Calculated properties

Q: What does PBE+D3(BJ) give for a (110)-oriented surface of LiAgTe (F-43m) (slab thickness = 11.5 Å) (remark: doubtful: it includes the strain energy of another functional's geometry)?
A: The surface energy σ is 0.52 J/m².

Task: estimate the r2SCAN result for CaScPt4 (F-43m).
Answer: unit-cell parameter a 7.564 angstrom

Q: What does optB88-vdW give for a (010)-oriented surface of HfTiSi4 (Amm2) (slab thickness = 5.4 Å)?
A: The mean density of states in a window of roughly ±0.2 eV centred on E_F is 0.781 states/eV per atom.

Q: What does PBE+D3(BJ) give for a (100)-oriented surface of Ba2CaB2O6 (C2/m) (slab thickness = 8.4 Å)?
A: The ionisation energy is 3.77 eV.